Computed values

- zinc blende AlSb, Al-site Si (SiAl), charge -1, Si relaxed off the site, like an interstitial beside a vacancy, no free-carrier scattering, 1e20 defects/cm³: PBEsol (partly with r2SCAN force constants) + T-matrix and Boltzmann transport (remark: the same calculation in r2SCAN missed its lab check on dopants that give free carriers; the defect's scattering is probably a little low; from a small supercell, whose images affect the defect strongly) mean phonon-defect scattering rate τ⁻¹ at a frequency of 0.5 THz 0.25 ns⁻¹, mean phonon-defect scattering rate τ⁻¹ at a frequency of 1 THz 17 ns⁻¹, mean phonon-defect scattering rate τ⁻¹ at a frequency of 1.5 THz 90 ns⁻¹, mean phonon-defect scattering rate τ⁻¹ at a frequency of 2 THz 87 ns⁻¹, mean phonon-defect scattering rate τ⁻¹ at a frequency of 3 THz 83 ns⁻¹
- C [Fd-3m, no. 227], Fe interstitial (Fe(i)), charge +2, no free-carrier scattering, 1e20 defects/cm³: HSE06 (partly with r2SCAN force constants) + T-matrix and Boltzmann transport (remark: the same calculation in r2SCAN missed its lab check on dopants that give free carriers; from a small supercell, whose images affect the defect strongly) mean phonon-defect scattering rate τ⁻¹ at a frequency of 4 THz 120 ns⁻¹, mean phonon-defect scattering rate τ⁻¹ at a frequency of 6 THz 170 ns⁻¹, mean phonon-defect scattering rate τ⁻¹ at a frequency of 8 THz 140 ns⁻¹, mean phonon-defect scattering rate τ⁻¹ at a frequency of 12 THz 370 ns⁻¹, mean phonon-defect scattering rate τ⁻¹ at a frequency of 16 THz 190 ns⁻¹, mean phonon-defect scattering rate τ⁻¹ at a frequency of 24 THz 190 ns⁻¹
- wurtzite AlN [P63mc], Ir on Al's site, charge -1, 3 unpaired electrons, no free-carrier scattering, 1e20 defects/cm³: HSE06 (partly with r2SCAN force constants) + T-matrix and Boltzmann transport (remark: the same calculation in r2SCAN missed its lab check on dopants that give free carriers; the defect's scattering is probably a little low; leaves out scattering by the defect's spin or reorientation) mean phonon-defect scattering rate τ⁻¹ at a frequency of 2 THz 910 ns⁻¹, mean phonon-defect scattering rate τ⁻¹ at a frequency of 3 THz 38 ns⁻¹, mean phonon-defect scattering rate τ⁻¹ at a frequency of 4 THz 30 ns⁻¹, mean phonon-defect scattering rate τ⁻¹ at a frequency of 6 THz 63 ns⁻¹, mean phonon-defect scattering rate τ⁻¹ at a frequency of 8 THz 110 ns⁻¹, mean phonon-defect scattering rate τ⁻¹ at a frequency of 12 THz 120 ns⁻¹
- zinc blende GaAs [F-43m, no. 216], Ga-site Ta (TaGa), charge +2, no free-carrier scattering, 1e20 defects/cm³: r2SCAN + T-matrix and Boltzmann transport (remark: this method missed its lab check on dopants that give free carriers; the defect's scattering is probably a little low) mean phonon-defect scattering rate τ⁻¹ at a frequency of 0.5 THz 0.086 ns⁻¹, mean phonon-defect scattering rate τ⁻¹ at a frequency of 1 THz 2.0 ns⁻¹, mean phonon-defect scattering rate τ⁻¹ at a frequency of 1.5 THz 25 ns⁻¹, mean phonon-defect scattering rate τ⁻¹ at a frequency of 2 THz 92 ns⁻¹, mean phonon-defect scattering rate τ⁻¹ at a frequency of 3 THz 53 ns⁻¹, mean phonon-defect scattering rate τ⁻¹ at a frequency of 4 THz 68 ns⁻¹
- β-Ga2O3 [C2/m, no. 12], Ga-site Mo (MoGa), tetrahedral Ga site, charge +1, 2 unpaired electrons, no free-carrier scattering, 1e20 defects/cm³: HSE06 (partly with r2SCAN force constants) + T-matrix and Boltzmann transport (remark: the same calculation in r2SCAN missed its lab check on dopants that give free carriers; the defect's scattering is probably a little low; leaves out scattering by the defect's spin or reorientation) mean phonon-defect scattering rate τ⁻¹ at a frequency of 1.5 THz 65 ns⁻¹, mean phonon-defect scattering rate τ⁻¹ at a frequency of 2 THz 160 ns⁻¹, mean phonon-defect scattering rate τ⁻¹ at a frequency of 3 THz 69 ns⁻¹, mean phonon-defect scattering rate τ⁻¹ at a frequency of 4 THz 59 ns⁻¹, mean phonon-defect scattering rate τ⁻¹ at a frequency of 6 THz 52 ns⁻¹
- 4H-SiC [P63mc], Nb on Si's site, 4H polytype, quasi-cubic (k) Si site, charge -1, 2 unpaired electrons, no free-carrier scattering, 1e20 defects/cm³: PBEsol (partly with r2SCAN force constants) + T-matrix and Boltzmann transport (remark: the same calculation in r2SCAN missed its lab check on dopants that give free carriers; the defect's scattering is probably a little low; leaves out scattering by the defect's spin or reorientation; rough, as its electronic state depends on the k-points; sensitive to a small gap between the defect's levels) mean phonon-defect scattering rate τ⁻¹ at a frequency of 2 THz 1.2 ns⁻¹, mean phonon-defect scattering rate τ⁻¹ at a frequency of 3 THz 20 ns⁻¹, mean phonon-defect scattering rate τ⁻¹ at a frequency of 4 THz 270 ns⁻¹, mean phonon-defect scattering rate τ⁻¹ at a frequency of 6 THz 110 ns⁻¹, mean phonon-defect scattering rate τ⁻¹ at a frequency of 8 THz 100 ns⁻¹, mean phonon-defect scattering rate τ⁻¹ at a frequency of 12 THz 98 ns⁻¹
- ZnInGaO4 [R3m], Hf on Ga's site, ordered model, charge +1, no free-carrier scattering, 1e20 defects/cm³: r2SCAN + T-matrix and Boltzmann transport (remark: this method missed its lab check on dopants that give free carriers; the defect's scattering is probably a little low; the real, disordered material conducts heat much less well) mean phonon-defect scattering rate τ⁻¹ at a frequency of 1.5 THz 2.9 ns⁻¹
- wurtzite GaN [P63mc, no. 186], N-site B (BN), charge -1, 1 unpaired electron, no free-carrier scattering, 1e20 defects/cm³: HSE06 (partly with r2SCAN force constants) + T-matrix and Boltzmann transport (remark: the same calculation in r2SCAN missed its lab check on dopants that give free carriers; the defect's scattering is probably a little low; leaves out scattering by the defect's spin or reorientation; the change in the bonds probably reaches beyond the atoms calculated; from a small supercell, whose images affect the defect strongly) mean phonon-defect scattering rate τ⁻¹ at a frequency of 1 THz 0.59 ns⁻¹, mean phonon-defect scattering rate τ⁻¹ at a frequency of 1.5 THz 3.4 ns⁻¹, mean phonon-defect scattering rate τ⁻¹ at a frequency of 2 THz 13 ns⁻¹, mean phonon-defect scattering rate τ⁻¹ at a frequency of 3 THz 92 ns⁻¹, mean phonon-defect scattering rate τ⁻¹ at a frequency of 4 THz 83 ns⁻¹, mean phonon-defect scattering rate τ⁻¹ at a frequency of 6 THz 46 ns⁻¹
- zinc-blende BP [F-43m], W on B's site, neutral, 1 unpaired electron, 1e20 defects/cm³: r2SCAN + T-matrix and Boltzmann transport (remark: this method missed its lab check; leaves out scattering by the defect's spin or reorientation; rough, as its electronic state depends on the k-points; the force constants are rough; sensitive to a small gap between the defect's levels) mean phonon-defect scattering rate τ⁻¹ at a frequency of 1.5 THz 2.1 ns⁻¹, mean phonon-defect scattering rate τ⁻¹ at a frequency of 2 THz 12 ns⁻¹, mean phonon-defect scattering rate τ⁻¹ at a frequency of 3 THz 1000 ns⁻¹, mean phonon-defect scattering rate τ⁻¹ at a frequency of 4 THz 110 ns⁻¹, mean phonon-defect scattering rate τ⁻¹ at a frequency of 6 THz 110 ns⁻¹, mean phonon-defect scattering rate τ⁻¹ at a frequency of 8 THz 170 ns⁻¹
- zincite (ZnO), Al interstitial (Al(i)), charge +3, no free-carrier scattering, 1e20 defects/cm³: r2SCAN + T-matrix and Boltzmann transport (remark: this method missed its lab check on dopants that give free carriers; the defect's scattering is probably a little low; the longest shear waves are probably too slow; rough, as an atom is too loosely held to be harmonic; its structure depends on the supercell's size) mean phonon-defect scattering rate τ⁻¹ at a frequency of 0.5 THz 0.31 ns⁻¹, mean phonon-defect scattering rate τ⁻¹ at a frequency of 1 THz 7.1 ns⁻¹
- zinc blende Ge0.5Si0.5 [F-43m, no. 216], Si-site Au (AuSi), ordered model, charge +1, no free-carrier scattering, 1e20 defects/cm³: r2SCAN + T-matrix and Boltzmann transport (remark: this method missed its lab check on dopants that give free carriers; rough, as its electronic state depends on the k-points; the real, disordered material conducts heat much less well; sensitive to a small gap between the defect's levels) mean phonon-defect scattering rate τ⁻¹ at a frequency of 0.5 THz 2.2 ns⁻¹, mean phonon-defect scattering rate τ⁻¹ at a frequency of 1 THz 620 ns⁻¹, mean phonon-defect scattering rate τ⁻¹ at a frequency of 1.5 THz 130 ns⁻¹, mean phonon-defect scattering rate τ⁻¹ at a frequency of 2 THz 280 ns⁻¹, mean phonon-defect scattering rate τ⁻¹ at a frequency of 3 THz 100 ns⁻¹, mean phonon-defect scattering rate τ⁻¹ at a frequency of 4 THz 110 ns⁻¹